Calculated properties

r2SCAN with semicore states gives an In atom (bonded to 4 O at 2.04 to 2.12 Å) in amorphous InGaZnO4 of low density (5.24 g/cm³) (defect-free, quenched sample 1) (remark: such values missed their lab check, which had only other elements; a learned potential made the glass) a quadrupole coupling C_Q of ¹¹⁵In of -236 MHz.